- fluorinated bixbyite Y2O3(111), with 3.1 bridging F per nm², surface Y atom (bonded to 5 O, and to Cl of the adsorbate; 1.5 Å below the adsorbate-free surface's top heavy atom) beside reacted SiMe3Cl (split into C3H9Si (on O) and Cl (on Y)), coverage 0.52 per nm²: r²SCAN ΔSCF on r²SCAN+rVV10 geometries (remark: its lab check passed, but had no case like this; other products may be lower; less sure for a transition metal in a compound) Y 3d5/2 binding energy shift relative to the substrate peak 0.20 eV, Y 3d5/2 CLS in the initial-state approximation, relative to the substrate peak 0.20 eV, ΔBE_final(Y 3d5/2) vs. substrate peak 0.00 eV